Simulation summary

HfS2 (Pbca) by DFT (PBEsol) → lowest zone-centre optic mode frequency (negative when imaginary) 53.55 cm-1